Computed values

Formula, System, Functional, Remark, "kr,H/kr,D at 125 °C", "kr,H/kr,D at 400 °C"
a Ge dangling bond (backed by three Ge) near the interface of GeO2 on Ge(001), "1.5 Å into the Ge from interface 2, total charge 0, reaction: Ge• + H2 → Ge-H + H", r2SCAN + harmonic transition-state theory, "one path at one site in one model; the released atom ends up bonded, not free; only H's modes are counted; no tunnelling; not checked against measurements", 2.8, 1.9
a regular Ga-O bond near the interface of amorphous HfO2 on amorphous InGaZn4O7, "2.1 Å into the amorphous InGaZn4O7 from interface 1, total charge 0, reaction: Ga-O + H2 → Ga-H + H-O", r2SCAN + harmonic transition-state theory, one path at one site in one model; the products have a lower arrangement; only H's modes are counted; no tunnelling; not checked against measurements, 2.8, 2.0
O-vacancy defect near the interface of an amorphous Al2O3 film on amorphous InGaZn4O7, "6.4 Å into the amorphous InGaZn4O7 from interface 1, total charge +1, reaction: H in the O vacancy → the vacancy + H on a nearby anion", r2SCAN + harmonic transition-state theory, one path at one site in one model; the products have a lower arrangement; only H's modes are counted; no tunnelling; not checked against measurements, 5.2, 2.8
a regular Si-O bond near the interface of amorphous SiO2 on amorphous InGaZnO4, "0.1 Å into the amorphous InGaZnO4 from interface 2, total charge 0, reaction: Si-O + H2O → Si-OH + H-O", r2SCAN + harmonic transition-state theory, "one path at one site in one model; the products have a lower arrangement; only H's modes are counted, with one too many at the saddle; no tunnelling; not checked against measurements", 1.6, 1.3
trivalent silicon center bonded to one Si and two O atoms near the interface in SiO2-covered Si0.75Ge0.25(110) strained to match Si, "1.4 Å into the amorphous SiO2 from interface 1, total charge 0, reaction: Si• + H2O → Si-OH + H", r2SCAN + harmonic transition-state theory, "one path at one site in one model; the released atom ends up bonded, not free; an end point may not be fully relaxed; more than one step, with one saddle converged; only H's modes are counted; no tunnelling; not checked against measurements", 1.9, 1.6
an O vacancy near the interface of amorphous SiO2 on monolayer MoS2, "2.5 Å into the amorphous SiO2 from interface 1, total charge +1, reaction: Si-H-Si → Si-Si + H on a nearby anion", r2SCAN+rVV10 + harmonic transition-state theory, one path at one site in one model; may include a change elsewhere in the stack; the products have a lower arrangement; only H's modes are counted; no tunnelling; not checked against measurements, 3.6, 2.3
V_O near the SiO2/Si(001) interface, "0.0 Å into the Si from interface 1, total charge 0, reaction: Si-Si + H2 → Si-H + H-Si", r2SCAN + harmonic transition-state theory, one path at one site in one model; the products have a lower arrangement; only H's modes are counted; no tunnelling; not checked against measurements, 3.4, 2.1
near-interface N dangling bond back-bonded to three Ga atoms in HfO2/GaN(0001), "1.1 Å into the GaN from interface 2, the N face, (000-1), of GaN against HfO2, total charge 0, reaction: N• + H2 → N-H + H", r2SCAN + harmonic transition-state theory, "one path at one site in one model; the released atom ends up bonded, not free; only H's modes are counted; no tunnelling; not checked against measurements", 2.3, 1.8
an N vacancy near the interface of Al2O3 on GaN(0001), "4.1 Å into the GaN from interface 1, the Ga face, (0001), of GaN against Al2O3, total charge +1, reaction: the N vacancy + H2 → 2 H on its cations", r2SCAN + harmonic transition-state theory, one path at one site in one model; the H2 is bound to the site; only H's modes are counted; no tunnelling; not checked against measurements, 1.3, 1.3
regular O site near the interface between amorphous InGa3Zn2O8 and amorphous HfO2 on top of it, "5.5 Å into the amorphous HfO2 from interface 2, total charge +1, reaction: O-H → H on another O, sought towards the channel's middle", r2SCAN + harmonic transition-state theory, "one path at one site in one model; only H's modes are counted, with one too many at the saddle; no tunnelling; not checked against measurements", 1.0, 1.0
(001) silicon with a Si4O5N2 overlayer, "Si dangling bond (backed by three Si, a centre of the Pb family) near the interface, 0.9 Å into the Si from interface 1, total charge 0, reaction: Si-H + HF → Si-F + H2", r2SCAN + harmonic transition-state theory, one path at one site in one model; only H's modes are counted; no tunnelling; not checked against measurements, 1.8, 1.6
a regular O atom near the interface of amorphous HfO2 on amorphous In2O3, "6.5 Å into the amorphous In2O3 from interface 2, total charge +1, reaction: O-H → H on another O, sought towards the channel's middle", r2SCAN + harmonic transition-state theory, one path at one site in one model; may include a change elsewhere in the stack; a doubtful saddle; no saddle lies above both ends; only H's modes are counted; no tunnelling; not checked against measurements, 0.9, 0.9
"As DB [one Al, one Ga, one In back-bonded] near the Al2O3/As-terminated In0.5Ga0.5As(001) interface", "1.0 Å into the In0.5Ga0.5As from interface 2, the lower As-terminated (001) face of In0.5Ga0.5As against Al2O3, total charge +1, reaction: As-H + H on an anion → bare As + H2", r2SCAN + harmonic transition-state theory, "one path at one site in one model; the bonds that change differ from those named; an end point may not be fully relaxed; more than one step, with one saddle converged; only H's modes are counted, with one too many at the saddle; no tunnelling; not checked against measurements", 1.0, 1.0
"Si dangling bond (Ge, O, Si back bonds) near the interface in HfO2/SiO2/Si0.75Ge0.25(001) strained to match Si", "0.6 Å into the Si0.75Ge0.25 from interface 1, the upper (001) face of Si0.75Ge0.25 against SiO2, total charge 0, reaction: Si-H + NH3 → Si-NH2 + H2", r2SCAN + harmonic transition-state theory, one path at one site in one model; an end point may not be fully relaxed; the products have a lower arrangement; only H's modes are counted; no tunnelling; not checked against measurements, 1.2, 1.4
near-interface Si dangling-bond defect backed by one N and two C at nitrided SiO2 on 4H-SiC(11-20), "0.6 Å into the 4H-SiC from interface 1, total charge 0, reaction: Si-H + HF → Si-F + H2", r2SCAN + harmonic transition-state theory, one path at one site in one model; the products have a lower arrangement; only H's modes are counted; no tunnelling; not checked against measurements, 2.3, 2.1
near-interface N-Si2 dangling bond in the Si3N4/Si(001) system, "0.0 Å into the Si from interface 2, total charge +1, reaction: among the atoms of N-H + H in a bond of the channel, a step that breaks Si-H and Si-H and forms Si-Si and N-H", r2SCAN + harmonic transition-state theory, one path at one site in one model; a more direct path may be much lower; only H's modes are counted; no tunnelling; the same calculation in HSE06 missed its lab check, 5.1, 2.7
"threefold-coordinated Ga with a dangling bond, bonded to two As and one O, near the interface of Al2O3 on the Ga-terminated GaAs(001) surface", "0.5 Å into the GaAs from interface 2, the lower cation-terminated (001) face of GaAs against Al2O3, total charge 0, reaction: Ga• + H2O → Ga-OH + H", r2SCAN + harmonic transition-state theory, "one path at one site in one model; the released atom ends up bonded, not free; the products have a lower arrangement; only H's modes are counted; no tunnelling; not checked against measurements", 2.0, 1.6